Formula & System & Functional & Remark & Net spin on the atom (in its Voronoi cell) [electrons] \\
\hline
Si & scandium on a lattice site ($\mathrm{Sc_{Si}}$), charge 0, spin 1/2, about Cs symmetry, nucleus: Sc with 4 Si at 2.61 to 2.67 Å, part of the defect, 2.67 Å from the atom with the most spin & r²SCAN on HSE06 geometries & sensitive to the k-mesh & 0.188 \\